DFT results

amorphous In-Ga-Zn-O (In:Ga:Zn = 5:1:3), O atom (bonded to 2 In and 1 Ga; 3.73 Å from the defect) at interstitial H (charge -1; as H on metal; nearest metals Zn at 1.7 Å, In at 1.9 Å, In at 2.7 Å, In at 3.3 Å and Ga at 3.3 Å) by DFT (r2SCAN) (remark: not checked against measurements; a learned potential made the glass; usually not the lowest form at this charge; without the cell's charged background, about 0.2 eV higher per unit of positive charge; with the core hole its sign may differ) → initial-state O 1s binding energy relative to the average for oxygen in the defect-free film -0.53 eV, ΔE_B(O 1s, initial state) with respect to the same site in the defect-free cell -0.09 eV
bixbyite In2O3 (Ia-3), Mo on In's site next to interstitial O, charge +1, C1 symmetry, local vibrational mode: the 2nd highest of 6 by DFT (r2SCAN) → squared amplitude of the normalized mass-weighted eigenvector on one O atom at a distance of 2.40 Å from the defect O 0.44, mode kinetic energy fraction on the defect O 0.16, squared amplitude of the normalized mass-weighted eigenvector on one O atom at a distance of 2.50 Å from the defect O 0.11, squared amplitude of the normalized mass-weighted eigenvector on one O atom at a distance of 2.31 Å from the defect O 0.05, squared amplitude of the normalized mass-weighted eigenvector on one O atom at a distance of 2.58 Å from the defect O 0.04, fraction of the mode's kinetic energy on a Mo atom 1.79 Å from the defect's O atom 0.04
Al(CH3)2 adsorbed on Al-terminated D023-ZrAl3(110) by RPBE//rev-vdW-DF2 (remark: the same calculation in rev-vdW-DF2 missed its lab check; some starts fell apart, so it may be short-lived) → energy of formation from Al(s), CH₄(g) and H₂(g) 1.11 eV
hydroxylated h-La₂O₃(0001) slab carrying 10.0 OH groups per nm², band of the symmetric La-O stretch of OH bonded to Hf and two La (mixed with the skeletal bend at Hf bonded to three Cl and three O; one mode per cell) at the reacting site after the step O-H* + HfCl4 → O-HfCl3* + HCl, lateral cell size 1.2 nm² by DFT (PBEsol) (remark: not checked against measurements; one of several forms of this termination; the product may have lower forms; less sure, as it couples to atoms that were held) → infrared intensity per cell for polarization perpendicular to the surface 12 km/mol